Simulation summary

Calculations on AsCaIMg (Pmm2) with PET-OMat-S (machine-learned potential) yield a formation enthalpy of -0.92 eV/atom.
Calculations on ordered Mg0.5Zn0.25Cd0.25O (P-4m2) (2 + 2 superlattice) with MACE-MPA-0 (machine-learned potential) yield a V/N of 13.3 Å3/atom.
Calculations on a sheet of ordered In0.5Ga0.5S (two layers, parallel, S over Ga) with HSE06@PBE yield a calculated band-gap energy of 2.21 eV.
Calculations on Ni2PtRuSi4 (Pm) with PET-OMat-S (machine-learned potential) yield a V/N of 13.4 Å3/atom.
With RPBE, we obtain for half-Heusler GeNiTi (F-43m) a mh* (harmonic average over directions) of 0.864 m0.
With DFT-PBE, we obtain for InN3Sc2 (Immm) a V/N of 12.0 Å3/atom.
Calculations on a sheet of InS (two layers, turned 180°, S over S) with optB88-vdW yield an interlayer binding energy of the bilayer of 0.214 J/m2.
With MS2, we obtain for ordered Sn0.5Ge0.5Te0.5Se0.5 (Pm) a mh* (harmonic average over directions) of 0.262 m0.